Calculated properties

ωB97X-D3(BJ) gives gaseous Al(OH2)⁺ (singlet, cation of: aquaaluminium) a distance between Al and O of 2.067 angstrom. ωB97X-D3(BJ) gives the Pt(acac)2 + AlH3 → PtH(acac) + AlH2(acac) ligand-transfer reaction in the gas phase (acac: acetylacetonate) an interatomic distance R(Al-O) of the newly created bond in the second product of 1.84 angstrom, a MBO of the newly formed Al–O bond in product 2 of 1.38 and a charge on the aluminum centre in the second product by Hirshfeld partitioning of 0.41 e. ωB97X-D3(BJ) predicts that the gas-phase reaction Al(CH3CH(CH3)O)(CH3)2 + Si(OH)(CH3)(OSiH3)2 → Al(OSi(CH3)(OSiH3)2)(CH3)2 + CH3CH(CH3)OH (second reactant: a molecular model of a silanol beside a methyl; surface modeled: a low-k organosilicate) has a d(Al-O) for the reacting bond of reactant 1 of 1.70 angstrom, an Al–O Mayer bond order in the first reactant (reacting bond) of 1.14, a Hirshfeld atomic charge on aluminum in reactant 1 of 0.61 e, a H–O bond length (reacting bond, second reactant) of 0.96 angstrom and a Mayer bond order (MBO) of the reactive H–O bond in the second reactant of 0.93. ωB97X-D3(BJ) predicts that the gas-phase reaction Al(CH3CH(CH3)O)(CH3)2 + Si(OH)(OSiH3)3 → Al(CH3CH(CH3)O)(CH3)(OH) + Si(CH3)(OSiH3)3 (second reactant: a molecular model of a lone silanol; surface modeled: silica) has an Al-O distance (new bond, first product) of 1.71 angstrom, a Mayer bond order (MBO) of the newly formed Al–O bond in the first product of 1.19, a first product's Hirshfeld charge on aluminum of 0.64 e, an interatomic distance R(Si-C) of the newly created bond in the second product of 1.84 angstrom, a MBO of the newly formed Si–C bond in product 2 of 1.22 and a Hirshfeld partial charge on Si at the reaction center of the second product of 0.57 e. ωB97X-D3(BJ) gives gaseous AlOI⁻ (doublet, anion of: iodooxoaluminium) a distance between Al and O of 1.631 angstrom, a distance between Al and I of 2.631 angstrom and an I-Al-O bond angle of 126 deg. ωB97X-D3(BJ) gives the gas-phase reaction Al(CH3CH(CH3)O)(CH3)2 + cyclo[OSiH2OSiH2OSiH2] → Al(OSiH2OSiH2OSiH2OCH(CH3)2)(CH3)2 (second reactant: a molecular model of a siloxane ring of three Si; surface modeled: silica) a d(Al-O) for the reacting bond of reactant 1 of 1.70 angstrom, an Al–O Mayer bond order in the first reactant (reacting bond) of 1.14, a Hirshfeld atomic charge on aluminum in reactant 1 of 0.61 e, a Si–O bond length (reacting bond, second reactant) of 1.64 angstrom, a Mayer bond order (MBO) of the reactive Si–O bond in the second reactant of 1.11 and a q(Si) (Hirshfeld, reacting atom of reactant 2) of 0.51 e. ωB97X-D3(BJ) predicts that gaseous Al(O)H⁻ (doublet, anion of: hydridooxoaluminium) has a distance between Al and O of 1.640 angstrom, a distance between Al and H of 1.663 angstrom and a H-Al-O bond angle of 126 deg. ωB97X-D3(BJ) predicts that an intermediate of the gas-phase reaction Al(CH3CH(CH3)O)(CH3)2 + Si(OH)3(Si(OH)3) → Al(Si(OH)3)(CH3)2 + Si(OH)3(OCH(CH3)2) (singlet, whose only reacting bonds are the old Al-O and the new Si-O; second reactant: a molecular model of an oxygen vacancy, which is an Si-Si bond; surface modeled: silica) has a length of the Al–O bond that is cleaved in the reaction of 1.92 angstrom, a MBO(Al–O) for the bond broken during the reaction of 0.51, a breaking Si–Si bond length of 3.65 angstrom, a Mayer bond order of the silicon–silicon bond that breaks during the reaction of 0.00, an Al–Si separation for the bond created by the reaction of 3.35 angstrom and an Al-Si MBO (bond formed on reaction) of 0.02.